Calculations on Cd(SH)Br in P63mc with r²SCAN+rVV10 yield a m*_DOS (electrons) of 0.27 m0, an effective DOS N_c (T = 300 K) of 3.6e+18 cm⁻³, an E_CB2 − E_CB1 of 1.17 eV, an effective mass (holes) of 1.3 m0, a valence band DOS mass of 7.9 m0 and a hole effective density of states (Nv) at room temperature of 5.6e+20 cm⁻³.
Calculations on Zn2Cr2O7 in C2/c with r²SCAN+U yield a single-crystal elastic constant C44 of 45.9 GPa, a single-crystal elastic constant C55 of 37.0 GPa, a single-crystal elastic constant C66 of 26.7 GPa, a single-crystal elastic constant C15 of 11.3 GPa, a single-crystal elastic constant C25 of 11.0 GPa and a single-crystal elastic constant C35 of 21.0 GPa.
With DFT (r2SCAN), we obtain for RhCu₈ in I4/mmm a ħω_p of 5.90 eV, an rms electron group velocity at E_F of 6.35 ×10⁵ m/s, a bulk resistivity × electron mean free path of 9.34 ×10⁻¹⁶ Ω m², a plasma frequency along the direction where it is lowest of 5.61 eV, a ħω_p (max) of 6.03 eV and a product of resistivity and electron mean free path along the most favourable axis of 9.19 ×10⁻¹⁶ Ω m².
Calculations on Na2USn2S6 in C2/m with r²SCAN+rVV10 yield a distance to the convex hull of 90 meV per atom, a cohesive energy of 4.13 eV atom⁻¹, a volumetric mass density of 4.37 g cm⁻³ and an E_form (SOC) of -1.083 eV atom⁻¹.
Calculations on Ba₅Ag₂Au₅ in C2/m with DFT (r2SCAN) yield a worst-axis resistivity scaling figure of merit ρ_0 × λ of 49.7 ×10⁻¹⁶ Ω m².
With DFT (r2SCAN), we obtain for FeCu₅ in C2/m a worst-axis resistivity scaling figure of merit ρ_0 × λ of 19.3 ×10⁻¹⁶ Ω m².
With DFT (r2SCAN), we obtain for MgSiO₃ post-perovskite a single-crystal elastic constant C44 of 79.3 GPa, a single-crystal elastic constant C55 of 114 GPa and a single-crystal elastic constant C66 of 79.2 GPa.
With DFT (r2SCAN), we obtain for ordered Ta₀.₅Nb₀.₅SiAs in P4mm a V/N of 16.1 Å3/atom.
With DFT (r2SCAN), we obtain for Y₆Fe₂Sb in Immm a ħω_p of 1.43 eV, an rms electron group velocity at E_F of 1.79 ×10⁵ m/s, a bulk resistivity × electron mean free path of 48.1 ×10⁻¹⁶ Ω m², a plasma frequency along the direction where it is lowest of 1.08 eV, a ħω_p (max) of 1.77 eV and a product of resistivity and electron mean free path along the most favourable axis of 33.4 ×10⁻¹⁶ Ω m².
With DFT (r2SCAN), we obtain for NbWMo2 in P4/mmm a CIELAB lightness L* of 80, an a* value of 2, a colour coordinate b* of -1 and a C* of 2.
With hybrid DFT (HSE06), we obtain for KSb₄F₁₃ in I4/m a calculated VBM–CBM gap of 6.02 eV.
With DFT (r2SCAN), we obtain for Li₃Y₂ScSe₆ in C2/m a calculated lowest direct bandgap of 2.34 eV.